Simulation summary

2H-copper aluminum oxide, +0.8% uniaxial strain along [11-20]
functional: r2SCAN+D3(BJ)
calculated E_g (direct): 2.846 eV

AlPtCoMn (space group No. 216), +1% biaxial strain in the (110) plane, other dimensions held
functional: GGA-PBEsol
D(E) averaged from about 0.2 eV below to about 0.2 eV above E_F: 0.232 states/eV per atom
average electron speed at the Fermi level: 7.016 10⁵ m/s
DOS spin polarization near E_F: 88.51 %
maximum local spin moment: 3.381 μB
magnetocrystalline anisotropy energy (positive for an easy axis): -0.028 meV per atom
magneto-crystalline anisotropy energy (MAE) per volume (positive values favour an easy axis): -0.346 MJ/m³

zinc blende Si0.5Ge0.5, -1% uniaxial strain along [001]
functional: HSE
electron effective mass m*: 0.26 m₀

Pt2SnHfS8 (space group No. 10), -1% biaxial strain in the (001) plane
functional: HISS+SOC
calculated VBM–CBM gap: 0.98 eV

cotunnite-type CaH2 (space group Pnma)
functional: LDA
calculated E_g (direct): 3.457 eV

TaSr2O4 (space group No. 139)
functional: r²SCAN
calculated VBM–CBM gap: 0.00 eV

Bi2SnAgTe4 (space group No. 10)
functional: GGA-PBEsol
cell volume per atom: 29.8 A^3/atom

Ge3Si3N8 (space group R3), -1.5% biaxial strain in the (0001) plane
functional: evGW0@r2SCAN
calculated VBM–CBM gap: 5.31 eV

Ag6SbPTe6 (space group No. 160)
functional: GGA-PBEsol
heat of formation: 0.03 eV/atom

GaAlSSe2 (space group No. 8), Cm order with 57% unlike pairs
functional: GW (G0W0@r2SCAN)
calculated VBM–CBM gap: 3.22 eV

NiCo2Mo3Si3 (space group No. 156), +1% uniaxial strain along [1-100]
functional: AM05
D(E) averaged from about 0.2 eV below to about 0.2 eV above E_F: 0.616 states/eV per atom

Ga6N3As2Sb (space group No. 8)
functional: GGA-PBEsol
D(E) averaged from about 0.4 eV below to about 0.4 eV above E_F: 0.090 states/eV per atom

C2H3P (space group No. 36), at 1.5 GPa
functional: vdW-DF3-opt2
cell volume per atom: 11.2 A^3/atom

Al4Fe3Mn (space group No. 123)
functional: optPBE-vdW
heat of formation: -0.33 eV/atom

Y5PAs4 (space group Immm), on the lattice of La5PAs4
functional: r²SCAN
calculated VBM–CBM gap: 0.00 eV

PtCo2PdNi4 (space group Pmmm)
functional: GGA-PBEsol
first-shell Ni bond distance (max.): 2.546 angstrom

Zr2Y2Se3S3 (space group No. 6)
functional: BEEF-vdW
heat of formation: -1.67 eV/atom

HfTa4C3N (space group Cm), +1% uniaxial strain along [100]
functional: rev-vdW-DF2
D(E) averaged from about 0.2 eV below to about 0.2 eV above E_F: 0.438 states/eV per atom

Ga3Al5P4As4 (space group No. 1), -4.5% uniaxial strain along [100], other dimensions held
functional: HSE
D(E) averaged from about 0.4 eV below to about 0.4 eV above E_F: 0.165 states/eV per atom
strain energy: 17.57 meV per atom
uniaxial stress (+ tensile, − compressive): -7.854 GPa

MgZnSiAl2 (space group No. 107)
functional: r2SCAN+D4
calculated VBM–CBM gap: 0.00 eV

C3H9ClSi (space group P21/m), +3% biaxial strain in the (100) plane, other dimensions held
functional: r2SCAN+D3(BJ)
remark: doubtful
m_h* (harmonic average over directions): 2.359 m₀

orthorhombic silicon disulfide, +1% uniaxial strain along [001]
functional: rev-vdW-DF2
remark: doubtful: it relaxed to a cell whose proportions differ from the given one's by over 8%
strain energy: 0.831 meV per atom
uniaxial stress (+ tensile, − compressive): 1.255 GPa

Al2B2NAs3 (space group No. 38)
functional: optB88-vdW
cell volume per atom: 15.9 A^3/atom

ordered Si0.5Sn0.5 (space group No. 186), +3% biaxial strain in the (0001) plane
functional: r²SCAN
cell volume per atom: 28.6 A^3/atom